Computed values

Within DFT-PBEsol, Sr3Pd3Ga2Sn (Amm2) is found to have a mean atomic volume of 22.2 A^3/atom.